Computed values

[r²SCAN] Hg2ZnTe3 (C2, #5), substitutional aluminum impurity at the mercury site (Al_{Hg}), 1 out of 8: theoretical ε(lowest unoccupied) − ε(highest occupied) = 0.000 eV
[PBE] titania(B), (001)-oriented surface, 12.5-Å-thick slab (remark: doubtful: it includes the strain energy of another functional's geometry): E_surf = 0.3 J m⁻²; vs experimental value: TiO2 (rutile, P42/mnm): mean surface energy = 2.2 J/m² (calorimetry)
[r²SCAN+D3(BJ)-ATM] Si4CGe3 (Cm, #8), (010)-oriented surface, 7.3-Å-thick slab: ionization energy = 4.9 eV
[PBEsol] GeBiSbTe4, substitutional gallium impurity at the germanium site (Ga_{Ge}) in a sheet, 1 out of 4 (remark: doubtful: the moment doesn't fit the electron count, so bands are partly filled on this k-mesh): net spin magnetic moment per cell = 0.555 μB, maximum site-projected spin moment = 0.048 μB
[rev-vdW-DF2] Sc2Ge2S5 (P-3m1, #164), isolated sheet, layer count 1: electron affinity = 5.2 eV
[r²SCAN] Mg3ZnSeS3 (Cm): ΔH_mix relative to Mg3ZnSe4 (Cm) and Mg3ZnS4 (Cm) = -6.893 meV per atom
[PBEsol] thallium lead triiodide (Cmcm, #63), substitutional selenium impurity at the iodine site (Se_{I}) (site 1 of 2), 8.33% Se substitution: cell length a = 4.493 angstrom, lattice parameter c = 11.44 angstrom, mean distance between the dopant and its 4 nearest neighbours = 2.931 angstrom, volume change per atom = -3.354 %
[HSE06@PBE] beta-ruthenium tetraphosphide, (001)-oriented surface, 18.8-Å-thick slab: ionization energy = 5.5 eV